amorphous In-Ga-Zn-O (In:Ga:Zn = 3:1:2), O atom (bonded to 2 In and 1 Zn at 2.02 to 2.18 Å), undefected host, quenched structure no. 4
functional: r2SCAN with semicore states
remark: such values missed their lab check; a learned potential made the glass
¹⁷O quadrupolar coupling constant C_Q: 4.84 MHz

amorphous Ga2O3, O atom (bonded to 3 Ga at 1.82 to 1.93 Å), defect-free, quenched sample 4
functional: r2SCAN with semicore states
remark: such values missed their lab check; a learned potential made the glass
¹⁷O quadrupolar coupling constant C_Q: 3.91 MHz

low-density amorphous InGaZnO4 (5.24 g/cm³), O atom (bonded to 2 Ga and 1 Zn; 3.74 Å from the defect) at an O vacancy holding one H (charge -1; as H on metal; the missing O was bonded to 2 In and 2 Zn; nearest metals In at 1.5 Å, In at 2.1 Å, Zn at 2.5 Å, Zn at 2.6 Å and Ga at 3.9 Å)
functional: LAK on r2SCAN geometries
remark: such values missed their lab check; a learned potential made the glass; metals trap two of the electrons, and in HSE06 such forms are almost never as stable as charge +1
¹⁷O quadrupolar coupling constant C_Q: 3.60 MHz

amorphous indium-zinc oxide (2:1 In:Zn), O atom (bonded to 4 In; 2.48 Å from the defect) at an O vacancy holding one H (charge -1; as H on metal; the missing O was bonded to 3 In; nearest metals In at 2.0 Å, In at 2.0 Å, In at 2.2 Å, In at 3.3 Å and In at 3.8 Å)
functional: HSE06 on r2SCAN geometries
remark: such values missed their lab check; a learned potential made the glass; the structure isn't a minimum in HSE06; it may ionize in a larger cell; metals trap two of the electrons, and in HSE06 such forms are almost never as stable as charge +1; includes a lasting rearrangement of the glass
¹⁷O quadrupolar coupling constant C_Q: 5.07 MHz